DFT results

r²SCAN run on Zn substituting for Ni at the Σ3 (112)[1-10] symmetric tilt grain boundary in CsCl-type NiAl, substituting for Ni 2.4 Å from the boundary plane, one solute atom per 0.80 nm² (remark: not checked against measurements) finished: segregation energy from a substitutional site in bulk NiAl (negative if bound) = 0.08 eV